Calculated properties

According to r2SCAN+rVV10, a (0 0 1) slab of CaLaSb4 (space group Cmmm) (terminated by half a layer of Ca, with 2 Sb beneath) has a perpendicular relaxation of the outermost calcium atoms away from the slab's central plane of -0.69 Å.
According to r2SCAN, the (100) surface of Ta3Ga2 (space group P4/mbm) (ending in half a plane of Ta over Ga) has a perpendicular relaxation of the outermost tantalum atoms away from the slab's central plane of -0.26 Å.
At the r2SCAN+rVV10 level, a (10-14) slab of KCd4As3 (space group R-3m) (Cd-terminated, with Cd and As beneath) shows a perpendicular relaxation of the outermost cadmium atoms away from the slab's central plane of -0.45 Å.
According to r2SCAN, a (3 1 -1) slab of Sr2PdIrO6 (space group C2/m) (O-terminated, with O, O and Sr2PdIr beneath) has a perpendicular relaxation of the outermost oxygen atoms away from the slab's central plane of -0.12 Å.